DFT results

Crystal  Symmetry  System  Theory  Remark  Result
Ti2SnN  -  (11-20) film, about 8 Å thick (on the ordered crystal's own axes), with Ge for the outermost Sn  HSE  -  magnetic moment 0.1 Bohr magnetons per atom
Ca3MgC6  Pm  -  HSE  -  cell volume per atom 16 Å^3/atom
Hf7ZrC2N2  C2  -  MACE-MPA-0 (machine-learned potential)  -  G_VRH 87.21 GPa; E_VRH 222.5 GPa; highest zone-center phonon frequency of the computed cell 545.6 cm⁻¹; energy of mixing ΔE_mix (reference states: Zr4CN and Hf4CN, both in space group I-4m2) -4.164 meV per atom; Poisson's ratio (Voigt–Reuss–Hill average) 0.276; longitudinal acoustic velocity (polycrystalline average) 4.835 km/s
discandium carbide (Sc2C)  P-3m1, #164  -  SOGGA  -  density of electronic states g(E) within roughly 0.2 eV on either side of the Fermi level 0.904 states/eV per atom; mean Fermi speed 2.132 10⁵ m/s
FeLaBa2O6  Fm-3m, #225  point defect O_{i}^{0}, 30-atom supercell, elemental reference states  GGA-PBEsol  not the ground state  formation energy E_f 0.9 eV
InNbTi2  Fm-3m, #225  point defect Zr_{Ti}, 1-in-16 replacement  HSE12s  -  density of electronic states g(E) within roughly 0.4 eV on either side of the Fermi level 0.748 states/eV per atom
AuBa2Se(001) slab  Cmcm, #63  11.8 Å slab  vdW-DF3-opt2  -  vacuum work function 2.7 eV
orthorhombic CaGe2O5  -  point defect Bi_{Ca}, 1-in-4 replacement  HSE  -  calculated maximum bandgap in the neighbourhood of the Fermi energy 3.415 eV; calculated HOMO-LUMO energy gap ΔE_HL 0.000 eV
PtRhLa2P2  P3m1, #156  -  mBEEF  -  density of electronic states g(E) within roughly 0.4 eV on either side of the Fermi level 0.414 states/eV per atom
rubidium ozonide (RbO3)  P21/c, #14  -  HSE  -  density of electronic states g(E) within roughly 0.4 eV on either side of the Fermi level 0.504 states/eV per atom
hexagonal gadolinia  P-3m1, #164  point defect C_{O} (6-fold site), 1-in-18 replacement  BEEF-vdW  -  total spin magnetic moment of the cell 86 μ_B; largest local spin magnetic moment μ_spin 6.777 μ_B
IrMoTaTi(110) slab  F-43m, #216  6.6 Å slab  BEEF-vdW  -  vacuum work function 4.8 eV